{"formula": "tetragonal Sr₂RhTaO₆ (strontium rhodium tantalum oxide)", "sg": "I4/m, no. 87", "xc": "HSE06 hybrid DFT", "calculated Eg (direct) [eV]": 3.04}
{"formula": "orthorhombic BNa₃O₃", "sg": "Pnma, no. 62", "xc": "r2SCAN meta-GGA", "ΔHf [eV/atom]": -2.14}